Computed values

According to PBEsol+DMFT, CoPt5Ni6 in No. 71 has a largest lasting moment of a d shell in the paramagnet of 1.605 μB, a largest instantaneous moment of a d shell of 1.898 μB and a mass enhancement of the quasiparticles of 2.527.

At the HSE06 level, the (0 1 0) surface plane of CoCu7 in No. 11 (3.7 Å film) shows a density of states within about 0.2 eV of the Fermi level of 0.224 states/eV per atom.

According to PBEsol, Ru4Cu3O12 in No. 204 has a density of states within about 0.4 eV of the Fermi level of 0.714 states/eV per atom, a shear modulus (Hill average) of 101.3 GPa, a Young's modulus (Hill average) of 268.3 GPa, an elastic constant C11 of 437.5 GPa, an elastic constant C12 of 161.5 GPa and an elastic constant C44 of 82.27 GPa.

At the HSE06 level, Ni2RhAl4 in I4/mmm shows a volume of 13.9 Å³/atom.

According to r2SCAN+rVV10, Ge incorporated on the Ti sublattice in CdI2-type TiTe2 (5.56% Ge) has a density of states within about 0.4 eV of the Fermi level of 0.419 states/eV per atom.

At the HISS level, a 2D slab of Cu2ZrS3 in No. 11 (1 layer) shows an ionization energy of 6.29 eV.

According to r2SCAN, Sc2ZrGa2 in P4/mbm has a lattice constant a of 7.638 Å and a lattice constant c of 3.435 Å.

At the MACE-MPA-0 (machine-learned potential) level, Sn incorporated on the Pb sublattice (site 1 of 2) in SrCaPb2Te4 in No. 10 (1 in 8) shows a substitution energy of 0.39 eV.

According to HSE06, the (100) surface of SrPtGa3 in Cmcm (12.6 Å film) (remark: doubtful: it includes the strain energy of another functional's geometry) has a surface energy of 1.16 J/m2.

According to SevenNet-l3i5 (machine-learned potential), Y2Cu2Ga in No. 65 has a bulk modulus of 64 GPa.

According to PBEsol, Pt2AuSn4 in No. 166 has a density of states within about 0.4 eV of the Fermi level of 0.342 states/eV per atom.

At the PBEsol level, MnNi4 in No. 12 shows a net magnetic moment of 0.34 μB/atom. Measurements on Ni0.8Mn0.2 (alloy) find a saturation moment per atom of 0.43 μB (96 K, at elevated temperature, not extrapolated to 0 K, magnetization).